PdF2-type nickel(II) fluoride was studied in DFT-HSE06, where its computed direct gap Eg^dir equals 5.94 eV. When NiF2 (P42/mnm) is measured, the band gap is 9.0 eV.